First-principles data

1. amorphous In2O3, metal with a share of the trapped electrons at interstitial H (charge -1; with two electrons trapped on metals): r2SCAN meta-GGA (remark: such values missed their lab check, which had only other elements; a learned potential made the glass; most sites may ionize in a larger cell; some sites aren't minima in HSE06; most sites include a lasting rearrangement of the glass; most sites are probably less stable than at charge +1) size of the quadrupole coupling C_Q of ¹¹⁵In (mean over 29 sites where that is In) 222 MHz, size of the quadrupole coupling C_Q of ¹¹⁵In (lowest of 29 sites where that is In) 63 MHz, size of the quadrupole coupling C_Q of ¹¹⁵In (highest of 29 sites where that is In) 360 MHz, scatter (1σ) of the size of the quadrupole coupling C_Q of ¹¹⁵In (over 29 sites where that is In) 77 MHz, size of the quadrupole coupling C_Q of ¹¹⁵In (mean over the 4 sites where it's bonded to 3 O) 249 MHz, size of the quadrupole coupling C_Q of ¹¹⁵In (mean over the 20 sites where it's bonded to 4 O) 231 MHz
2. a-SiO₂ (4.1 OH/nm²), inhibitor layer of (diethylamino)trimethylsilane (bound by SiMe3(NEt2) + H* → SiC3H9* + C4H11N), lateral cell area: 1.45 nm²: r²SCAN+rVV10 (remark: this method missed its lab check on layers' densities and losses; one patch of a glass that a learned potential made; the slab has a lower form) reaction energy per added molecule (from 0 to 0.7 per nm²) -1.11 eV, reaction energy per added molecule (from 0.7 to 1.4 per nm²) -1.09 eV, reaction energy per added molecule (from 1.4 to 2.1 per nm²) -0.86 eV, reaction energy per added molecule (from 2.1 to 2.8 per nm²) -0.71 eV, reaction energy per added molecule (from 2.8 to 3.4 per nm²) -0.49 eV
3. diamond (carbon), Siᵢ, neutral charge state, spin moment 2 μ_B, defect density 1×10²⁰ cm⁻³: PBEsol (partly with r²SCAN force constants) + T-matrix and Boltzmann transport (remark: the same calculation in r2SCAN missed its lab check; leaves out scattering by the defect's spin or reorientation; from a small supercell, whose images affect the defect strongly) lattice thermal conductivity at 300 K (free paths limited by boundaries to 20 nm) 58.1 W/(m K), lattice thermal conductivity at 300 K (free paths limited by boundaries to 100 nm) 140 W/(m K), lattice thermal conductivity at 300 K (free paths limited by boundaries to 1000 nm) 264 W/(m K)
4. gas-phase ion-pair formation e⁻ + GeHEt2 → GeEt2⁺ + H⁻ + e⁻: B2GP-PLYP-D3(BJ)//ωB97X-D3(BJ) (remark: not checked against measurements) thermochemical threshold energy at 0 K 9.30 eV
5. SiO2 on the polar faces of 4H-SiC (model 2), Si atom (bonded to 4 C at 1.85 to 1.88 Å; 1.8 Å from the defect's centre; 1.4 Å into the 4H-SiC from the interface at the C face (000-1) of 4H-SiC) at a C dangling bond (backed by three Si) (charge 0; spin moment 1 μB; 1.0 Å into the 4H-SiC from the interface at the C face (000-1) of 4H-SiC) in a stack: HSE06 hybrid DFT (remark: one small model of the interface) intrinsic-atomic-orbital (IAO) charge of Si (ground state) 1.06 e
6. rhodium aluminide (Pm3̄m), Clᵢ: r2SCAN meta-GGA (remark: not checked against measurements; may not be converged with the cell's size) formation energy relative to that of Cl's most stable site (extreme Rh-rich limit, where a native defect costs no energy) 4.17 eV, formation energy relative to that of Cl's most stable site (extreme Al-rich limit, where a native defect costs no energy) 4.17 eV, formation energy relative to that of Cl's most stable site (chemical potentials midway between their two extremes) 3.35 eV
7. acid ionization of [Au(NH₃)(H₂O)₃]³⁺ in water to H⁺ and the conjugate base [Au(NH₃)(OH)(H₂O)₂]²⁺: PBE0-D3(BJ)/SMD//B3LYP-D4 with 12 explicit outer waters (remark: the same calculation in ωB97M-V/SMD missed its lab check; the method's mean absolute error on like measurements is 2.2 log units) pKa at 25 °C -2.6
8. clean Cu(111) surface, reaction Ru(dmbd)(CO)3 → Ru(dmbd)(CO)2* + CO* (Ru(dmbd)(CO)3 = tricarbonyl(2,3-dimethylbutadiene)ruthenium) at a full inhibitor layer of pyridine (bound by pyridine → C5H4N* + ½ H2; 4.7 per nm²), A = 1.48 nm², P = 10 Pa: transition-state theory on optB88-vdW//r²SCAN+rVV10 (remark: not checked against measurements; from a constrained structure, not a true saddle; with estimated vibrations) log10 of the rate constant of the reaction from the adsorbed state in s⁻¹ (250 °C) -21.0